- gas-phase dissociation Rh(dmae)⁺ → Rh⁺ + dmae, dmae: 2-dimethylaminoethoxo: ωB97M-V//ωB97X-D3(BJ) (remark: not checked against measurements; an atom's spin-orbit lowering may be too small) fragmentation energy at 0 K 4.22 eV
- cleavage of free Rh(NH2)3⁺ into Rh(NH2)2 and NH2 with the charge remaining on Rh(NH2)2: ωB97M-V//ωB97X-D3(BJ) (remark: not checked against measurements; a ground state's spin is unsure; spin-contaminated) fragmentation energy at 0 K 2.53 eV